Q: What does LDA give for Tl at the Ge position (Tl_Ge) in PdGeS (Pca21, #29) (1 in 8) (remark: doubtful: it includes the strain energy of another functional's geometry)?
A: The substitutional energy is 1.54 eV.

Q: What does HSE06 give for Sr at the Y position (Sr_Y) in BaYSe2F (P4/mmm, #123) (1 in 8) (remark: doubtful)?
A: The substitutional energy is 2.98 eV.

Task: estimate the r²SCAN+SOC result for Sn at the In position (Sn_In) in Hf6In2S (Fm-3m, #225) (1 in 8) (remark: doubtful).
Answer: substitutional energy 0.03 eV

Q: What does r²SCAN+rVV10 give for As at the N position (As_N) in chalcopyrite-type CuPN2 (1 in 20) (remark: doubtful: the cell isn't fully relaxed)?
A: The substitutional energy is 3.56 eV.

Task: estimate the LDA result for Ni at the Cu position (Ni_Cu) (site 3 of 3) in Mg3IrCu2 (P-3m1, #164) (1 in 12) (remark: doubtful: it includes the strain energy of another functional's geometry).
Answer: substitutional energy -0.06 eV

Task: estimate the HSE06 result for Mn at the Cr position (Mn_Cr) in CrAl3 (I4/mmm, #139) (1 in 8).
Answer: substitutional energy 0.05 eV

Task: estimate the SevenNet-0 (machine-learned potential) result for Mn substituting for Ti (3-fold site) in Hf2Ti3N4 (P-3m1) (1 in 12).
Answer: substitutional energy 1.85 eV

Q: What does PET-OMAD-S (machine-learned potential) give for Hf at the Zr position (Hf_Zr) in ZrNi2Al5 (I4/mmm, #139) (1 in 5)?
A: The substitutional energy is 0.39 eV.

Q: What does PET-OMAD-S (machine-learned potential) give for Si substituting for Al (next to 8 Al, 2 Nb, 1 Ta and 1 W) in TaNbWAl9 (Fmm2) (1 in 27)?
A: The substitutional energy is 0.11 eV.

Q: What does N12 give for Co at the Pd position (Co_Pd) (site 1 of 5) in MgHf3Pd12 (P4/mmm, #123) (1 in 24) (remark: doubtful: it includes the strain energy of another functional's geometry)?
A: The substitutional energy is 1.38 eV.

Q: What does r²SCAN+SOC give for Sn at the Ti position (Sn_Ti) in alpha-TiAu (1 in 16) (remark: doubtful: it includes the strain energy of another functional's geometry)?
A: The substitutional energy is 0.94 eV.

Task: estimate the PBEsol result for Si at the As position (Si_As) (next to 4 In) in In5Ga2P5As2 (Imm2, #44) (1 in 4) (remark: doubtful).
Answer: substitutional energy 1.33 eV